1. Ga dangling bond with three N back-bonds plus an added F atom near the interface between Si<sub>3</sub>N<sub>4</sub> and GaN(1-100), at a depth of 0.6 Å in the GaN from interface 1: DFT-HSE06 (remark: one site in one model; a metastable level; a lower structure may be missing; the passivant also bonds to other atoms; the carrier is trapped on other atoms nearby; this method missed its lab check) thermodynamic charge-state transition energy (+1/0) from the valence band top of GaN 1.13 eV
2. O replacing N near the interface between an Al<sub>2</sub>O<sub>3</sub> overlayer and GaN(0001), 0.9 Å deep in GaN, interface 1, Ga-face (0001) GaN/Al<sub>2</sub>O<sub>3</sub>: TASK (remark: one site in one model; the same calculation in HSE06 missed its lab check) thermodynamic charge-state transition energy (+1/-1) from the valence band top of GaN 2.92 eV